Crystal & Symmetry & Functional & Result \\
\hline
Ni1 S8 Ta4 & P6$_{3}$/mmc & DFT (r2SCAN) & Fermi-level density of states 0.27 per eV per atom \\
Au1 Pd1 Zr1 & I4mm & DFT (r2SCAN) & average Bader charge of Zr 1.81 e; average Bader charge of Pd -0.79 e; average Bader charge of Au -1.02 e \\